Calculated properties

Q: What does the learned potential PET-OMATPES, at its own relaxed structure and not DFT's give for Mn2Cs2Te2O9 (R3m, #160)?
A: The volume of the structure optimised with an ML potential alone is 16.38 Å^3/atom, the formation energy ΔE_f predicted by a machine-learned interatomic potential (MLIP) for its own relaxed structure is -1.575 eV per atom and the energy above hull after MLIP-only relaxation is 121 meV atom⁻¹.

Q: What does a learned potential, which relaxed it where DFT didn't give for HgAuSBr (Pmma)?
A: The volume of the structure optimised with an ML potential alone is 24.73 Å^3/atom, the formation energy ΔE_f predicted by a machine-learned interatomic potential (MLIP) for its own relaxed structure is -0.153 eV per atom and the energy above hull after MLIP-only relaxation is 136 meV atom⁻¹.